DFT results

formula, symmetry, theory, result
F6FeNiZn, P42nm, r²SCAN+U, quadrupole coupling size (Ni) 8.48 MHz; highest NQR line (Ni) 4.24 MHz; field gradient Vzz (Fe) 18.6 ×10²¹ V/m²; field gradient's asymmetry (Fe) 0.22
BaCuLaS3, Pnma, r²SCAN+rVV10, quadrupole coupling size (La) 20.9 MHz; highest NQR line (La) 4.00 MHz; field gradient Vzz (Cu) -0.96 ×10²¹ V/m²; field gradient's asymmetry (Cu) 0.41; quadrupole coupling size (Cu) 5.10 MHz; highest NQR line (Cu) 2.62 MHz
CsKSnZn, P21/m, DFT-r2SCAN, quadrupole coupling size (K) 0.997 MHz; highest NQR line (K) 0.499 MHz; field gradient Vzz (Zn) -13.2 ×10²¹ V/m²; field gradient's asymmetry (Zn) 0.26; quadrupole coupling size (Zn) 38.8 MHz; highest NQR line (Zn) 11.5 MHz
BaBr8CdSr2, P2/m, r²SCAN+rVV10, quadrupole coupling size (Sr) 14.1 MHz; highest NQR line (Sr) 2.33 MHz; field gradient Vzz (Cd) 2.47 ×10²¹ V/m²; field gradient's asymmetry (Cd) 0.01
Ca2Zn2Al, Immm, DFT-r2SCAN, quadrupole coupling size (Zn) 8.34 MHz; highest NQR line (Zn) 2.31 MHz; field gradient Vzz (Al) 1.56 ×10²¹ V/m²; field gradient's asymmetry (Al) 0.10; quadrupole coupling size (Al) 5.52 MHz; highest NQR line (Al) 1.65 MHz
Ti2Pd6Cu, Fmmm, DFT-r2SCAN, quadrupole coupling size (Cu) 12.6 MHz; highest NQR line (Cu) 7.23 MHz
ordered Na0.5Li0.5ScF4, Cmmm, DFT-r2SCAN, quadrupole coupling size (Li) 0.099 MHz; highest NQR line (Li) 0.049 MHz; field gradient Vzz (Sc) 5.56 ×10²¹ V/m²; field gradient's asymmetry (Sc) 0.99; quadrupole coupling size (Sc) 29.6 MHz; highest NQR line (Sc) 5.67 MHz
Hf4NbSn3, I4/mcm, DFT-r2SCAN, quadrupole coupling size (Nb) 40.6 MHz; highest NQR line (Nb) 6.77 MHz
ZrNi9Al2, P4/mmm, DFT-r2SCAN, quadrupole coupling size (Al) 0.258 MHz; highest NQR line (Al) 0.077 MHz
CdNa2S4Si, I-4, DFT-r2SCAN, quadrupole coupling size (S) 18.3 MHz; highest NQR line (S) 9.62 MHz
NaTbGeO4, Pnma, DFT-r2SCAN, quadrupole coupling size (Ge) 29.1 MHz; highest NQR line (Ge) 4.44 MHz
ClFIU, R3m, r²SCAN+rVV10, quadrupole coupling size (Cl) 0.250 MHz; highest NQR line (Cl) 0.126 MHz; field gradient Vzz (F) -4.28 ×10²¹ V/m²; field gradient's asymmetry (F) 0.01